monoclinic TiZrS2Se2 (Cm) | HSE06+D3(BJ) | theoretical band gap: 0.69 eV